Calculated properties

1. SbScSe2Te (#160), nanosheet, 1 ML: optB88-vdW enthalpy of formation -0.83 eV atom⁻¹